Computed values

gaseous Ni(EtCp)2, name: bis(ethylcyclopentadienyl)nickel / PBE0-D3(BJ)//ωB97X-D3(BJ) (remark: not checked against measurements) / vertical electron affinity -0.02 eV / adiabatic electron affinity (the anion is rearranged) 0.57 eV / anion vertical detachment energy (the anion is rearranged) 1.50 eV